Calculated properties

1. Cu2GeS3 in P31m: vdW-DF (remark: doubtful: it includes the strain energy of another functional's geometry) structural energy difference relative to the Cmc21 form 79.95 meV atom⁻¹